low-density a-InGaZnO4 (4.75 g/cm³) with interstitial H (mean over sites) was studied in HSE06 (relaxed in HSE06) (remark: a learned potential made the glass; not checked against measurements; in r2SCAN it would probably ionise first at some sites), where its min. hopping barrier (single hop), H moving among metals, charge state -1 equals 0.70 eV.